First-principles data

Calculations on La,Ta-codoped polar orthorhombic HfO2 (Pca2₁) with 6.25% La and 6.25% Ta on the cation sites (εxx = εyy = -2% referred to the polar phase's (001) plane, this phase's own lowest-energy orientation, one SQS realization, Hf28La2Ta2O64) with r²SCAN (remark: not checked against measurements) yield a shortest axis of the pseudocubic unit cell of 4.968 Å, an intermediate pseudocubic lattice parameter of 5.168 Å and a largest of the three pseudocubic cell lengths of 5.294 Å.
Calculations on the band of the symmetric Mo-N stretch of N bonded to two C and two Mo (mixed with the motion of the slab's own bonds; one mode per cell) at the reacting site before the step NMe2* → MeN=CH2* + H* (earlier: NMe2 is adsorbed alone) on bare (110)-oriented Mo (cell covering 1.1 square nanometres) with PBEsol (remark: not checked against measurements) yield an integrated IR absorption intensity per cell, polarised along the surface normal of 1.8 km/mol.
With optB86b-vdW on r2SCAN geometries, we obtain for Hf migration by the vacancy mechanism in RuTi (space group Pm-3m) (starting from Hf on Ru's site and a vacancy of Ru, whose lowest pair has Hf moved to Ti's site) (remark: not checked against measurements; a structure wasn't relaxed in its final electronic state; may not be converged with the cell's size; the host rearranges differently round the pair and the lone vacancy) a binding energy of the solute–vacancy pair (positive values mean binding) of 0.72 eV.
With HSE06, we obtain for Ru on Cd's site in Mg3CdTe4 (space group P-43m) (an ordered alloy) a 0–0 transition energy for hole capture starting from charge state -1 of 1.74 eV, an E_rel (h⁺ capture at q = -1) of 0.17 eV, an emission peak energy for radiative hole capture in charge state -1 of 1.56 eV and a PL FWHM (300 K, hole capture, initial charge -1) of 0.22 eV.
With HSE06, we obtain for Ca on Hf's site next to N on O's site in monoclinic HfO2 (space group P21/c) (in its lowest form at each charge) (remark: the supercell may bias an open shell's anisotropy; its two charges lie on unlike sites or axes; not checked against measurements) a defect level E(+2/+1) − Ev, hydrostatic strain with ΔV/V₀ = -1.5% of 1.736 eV, a defect level E(+2/+1) − Ev, hydrostatic strain with ΔV/V₀ = +1.5% of 1.731 eV, a CTL (+2/+1) referenced to the valence band edge, -2% in-plane biaxial strain on (001) of 1.703 eV, a CTL (+2/+1) referenced to the valence band edge, +2% in-plane biaxial strain on (001) of 1.790 eV, a Fermi level above EV at which the stable charge state changes between +2 and +1, at -1% strain under uniaxial stress along [100] of 1.760 eV and a Fermi level above EV at which the stable charge state changes between +2 and +1, at +1% strain under uniaxial stress along [100] of 1.694 eV.
With rev-vdW-DF2, we obtain for Rh(MeCp)(chd) adsorbed on Rh(211) precovered with 11.2 H per nm² (1.78 nm² cell, chd: 1,3-cyclohexadiene) (remark: an adsorbate's ring lies on the surface, and has nearly left its metal) a total net Bader charge summed over the adsorbate atoms of 0.08 e, an adsorbate-induced work function change of -1.33 eV and a harmonic ν_max of the adsorbate of 3088 1/cm.
Calculations on a W atom (in F5W; bonded to 5 F, and to 2 O of the surface) of reacted WF6 (split into F5W (on Ga and O) and F (on Ga)) on bare (010) β-Ga2O3 (surface concentration Γ = 0.73 nm⁻²) with PBEsol ΔSCF on r2SCAN+rVV10 geometries (remark: its lab check passed, but had no case like this; the surface is metastable, as it has a lower form; its calibration, in a metal, may not carry over; other products may be lower; less sure, as electrons probably drifted into a level that the hole pulls down; functionals disagree widely; less sure for a transition metal in a compound) yield a W 4f7/2 BE (vs. E_vac of the adsorbate-free surface, one-point calibration to experiment) of 42.33 eV.
Calculations on an O atom (bonded to 2 Ga and 1 Zn; 3.45 Å from the defect) at interstitial H (charge +1; as a hydroxyl; nearest metals Zn at 2.5 Å, In at 2.7 Å, Zn at 3.0 Å, Zn at 3.1 Å and Ga at 3.4 Å) in low-density amorphous structure of InGaZnO4 at 5.24 grams per cubic centimetre with r²SCAN (remark: such values missed their lab check; a learned potential made the glass; includes a lasting rearrangement of the glass; the sign means little, as η is near 1) yield a nuclear quadrupole coupling constant C_Q of ¹⁷O of -5.05 MHz and a ηQ of 0.92.
Calculations on Ni45Al30C25 in amorphous form (quenched from the melt) with PBEsol (remark: some light atoms bonded to each other; not fully relaxed; a learned potential made the glass) yield a minimum C–C pair distance r_min of 1.32 Å, a shortest C–Al distance of 1.97 Å, a shortest C–Ni distance of 1.81 Å, a minimum Al–Al pair distance r_min of 2.56 Å, a shortest Al–Ni distance of 2.28 Å and a minimum Ni–Ni pair distance r_min of 2.33 Å.
With LDA, we obtain for layered hexagonal phase of GaN with a gadolinium cation fraction of 33.3%, constrained to stay flat (in-plane cell vectors of the wurtzite phase's (0001) plane scaled by +3% biaxial strain, one special quasi-random Ga32Gd16N48 cell) (remark: the same calculation in HSE06 missed its lab check; 4f levels left out) a calculated bandgap (counting any defect levels) of 1.21 eV.
Calculations on gaseous Zr(SiHCl2)F3 with ωB97X-D3(BJ) yield a total dipole moment of 1.64 D.
With B3LYP-D4/C-PCM, we obtain for the first transition state in the aqueous cleavage of the Si-Si bond of Si(SiH3)3-SiH3 (a cluster model of silicon) by OH⁻ with N(CH3)4⁺ (3 further explicit waters, etchant at 1 mol/L, its parts already together, associative path; at this point: Si-O forms) a d(Si–Si) for the bond to the leaving group of 2.345 Å, a magnitude of the imaginary frequency ν‡ of 75 1/cm, a Si-O distance (forming bond) of 2.102 Å and an angle between the incoming and leaving groups at the reaction center of 85 degrees.
With optB88-vdW on rev-vdW-DF2 geometries, we obtain for an ordered monolayer of the thiol C6HF5S (R-SH → RS* + H*, R = pentafluorophenyl, H* on a surface anion) on bare anatase TiO2(101) (2.58 molecules per nm², 1 per cell) (remark: not checked against measurements) a monolayer formation energy per molecule from the uncoated substrate and the vapor (negative values favorable) of -1.33 eV.
With r2SCAN ΔSCF on r2SCAN+rVV10 geometries, we obtain for a C atom (in C2H4; bonded to 2 H and C, and to Si of the surface; one of 2 alike) of reacted C2H4 (inserted into a surface Si-Si bond) on Si(100)-(2×1), with one F on each dimer atom (coverage 0.85 per nm²) (remark: other products may be lower) a C 1s BE (vs. E_vac of the adsorbate-free surface, one-point calibration to experiment) of 290.42 eV.
Calculations on Ca adatom on freestanding 1T-PtSe2 (monolayer) with an isolated Pt vacancy with HSE06+rVV10 on r2SCAN+rVV10 geometries (remark: not checked against measurements; the atom pulls one of the sheet's from its place; leaving the opening costs more) yield a permeation barrier through the sheet from the upper side, relative to the adsorption site where the atom lands of 1.75 eV and an activation energy for passing through the sheet from below, starting from the landing site of 1.57 eV.
Calculations on a complex of substitutional boron on the magnesium site and a magnesium monovacancy in magnesium oxide (MgO) (charge 0, spin 1/2, about Cs symmetry, nucleus: O with 5 Mg at 2.13 to 2.23 Å, with the most spin) with HSE06 (remark: HSE06, which gave the structure, may spread the hole too far) yield a ¹⁷O isotropic hyperfine coupling constant of -44.6 MHz, a ¹⁷O dipolar hyperfine coupling T (A∥ = a_iso + 2T) of -115 MHz, an oxygen-17 quadrupole coupling constant (QCC) of -14.6 MHz, a quadrupolar asymmetry parameter ηQ of 0.03, a Voronoi spin population of the atom of 0.779 electrons and a s-projected spin magnetization within the atom's PAW sphere of 0.011 electrons.
Calculations on the gas-phase reaction Pt(CH3)(OH)(CO)2 + H2O → Pt(OH)2(CO)2 + CH4 with r2SCAN-D4//ωB97X-D3(BJ) (remark: the same calculation in ωB97M-V missed its lab check on transition metals' reaction enthalpies) yield a ΔrH(298 K) of -12.4 kJ/mol.
Calculations on a complex of substitutional silicon on the hafnium site and a native oxygen interstitial in HZO (HfZrO4) (space group Pc, monoclinic) (polar orthorhombic phase, Hf and Zr in alternate (001) planes, charge -2, at a 3-fold site of O, C1 symmetry, local vibrational mode: the highest of 3 found about its light atoms, mainly a stretch of Si-O) with PBEsol at r2SCAN's lattice (remark: its lab check passed, but had no case like this) yield an ω_harm of 833 1/cm.
With r2SCAN on HSE06 geometries, we obtain for a complex of substitutional arsenic on the nitrogen site and substitutional calcium on the gallium site in gallium nitride (GaN) (charge +2, spin 1/2, about C1 symmetry, nucleus: N with 4 Ga at 1.94 to 1.97 Å, 3.28 Å from the atom with the most spin) a quadrupolar coupling constant CQ for nitrogen-14 of 0.46 MHz and a Voronoi spin population of the atom of 0.068 electrons.
Calculations on HCN adsorbed on the Al/Cu-terminated (101) surface of θ-CuAl2 with RPBE//rev-vdW-DF2 (remark: the same calculation in rev-vdW-DF2 missed its lab check) yield an adsorption energy E_ads (negative = bound) of -0.63 eV and a ΔE_form with CH4, NH3 and H2 gases as the energy reference of 2.57 eV.
Calculations on N on Se's site in MgZn7Se8 (space group F-43m) (an ordered alloy, on the 16e site with 3 Zn + 1 Mg neighbours at a mean 2.47 Å) with r²SCAN yield a r_min(N–Zn), charge state q = 0 of 2.04 Å and a N off-site displacement, q = 0 of 0.16 Å.
With LAK with a full core hole on r2SCAN geometries, we obtain for an O atom (neighbours In at 2.04 Å (which has 4 O), In at 2.13 Å (5 O), In at 2.18 Å (6 O)) in amorphous indium gallium zinc oxide with an atomic ratio of In:Ga:Zn = 2:1:3 (quenched structure 3, no defects, broadening of 1 eV, energy axis shifted so the ZnO peak matches experiment) (remark: such values missed their lab check; a learned potential made the glass) a X-ray absorption onset E_onset at the O K edge (0.25 Mb criterion) of 530.81 eV, an O K-edge XAS centroid (528–548 eV) of 537.93 eV, an O K-edge XAS peak position (1st of 3 peaks) of 532.1 eV, an absorption peak position E_peak at the O K edge (peak 2 of 3) of 534.5 eV and a position of the 3rd of 3 oxygen K-edge X-ray absorption peaks of 537.7 eV.
Calculations on gaseous Ga(OAc)3 (name: tris(acetato)gallium) with binary-encounter-Bethe (BEB) theory on G0W0 levels//ωB97X-D3(BJ) (remark: not checked against measurements) yield an electron-impact total ionization cross section (TICS) at 12 eV of 0.217 Å², an electron-impact total ionization cross section (TICS) at 15 eV of 1.87 Å², an electron-impact total ionization cross section (TICS) at 20 eV of 6.72 Å², an electron-impact total ionization cross section (TICS) at 30 eV of 14.8 Å², an electron-impact total ionization cross section (TICS) at 50 eV of 22.7 Å² and an electron-impact total ionization cross section (TICS) at 70 eV of 25.3 Å².
Calculations on a C atom (bonded to 3 H and C; one of 4 alike) of intact adsorbed SiH2(NEt2)2 on amorphous Al2O3 with 7.2 OH per nm² (coverage 0.45 per nm²) with HSE06 ΔSCF on r2SCAN+rVV10 geometries (remark: its lab check passed, but had no case like this; one small patch, and a learned potential made the glass; the surface is metastable, as it has a lower form) yield a C 1s BE (vs. E_vac of the adsorbate-free surface, one-point calibration to experiment) of 290.17 eV.